Simulation summary

When an intermediate of the gas-phase ligand exchange Cu(dmap)2 + AlH(CH3)2 → CuH(dmap) + Al(dmap)(CH3)2 (doublet, with both the old and the new bonds; dmap: 1-dimethylamino-2-propoxide) is calculated with ωB97X-D3(BJ), the d(Al–O) for the bond formed by the reaction is 1.83 Å and the Mayer bond order for the aluminum–oxygen bond established in the course of the reaction is 0.65.

We ran HSE06 on r²SCAN geometries on an O atom (bonded to 2 Ga and 2 Zn at 1.87 to 2.10 Å) in amorphous Ga-Zn oxide (Ga:Zn = 1:2) (defect-free, quenched sample 7) (remark: such values missed their lab check; a learned potential made the glass) and found that its ¹⁷O C_Q is -2.83 MHz.